- WReO6 [P4/mmm]: DFT (PBEsol) volume 13.6 Å³/atom
- SrNi2As2 [I4/mmm, no. 139], at 1.5 GPa: DFT (PBE) volume 17.8 Å³/atom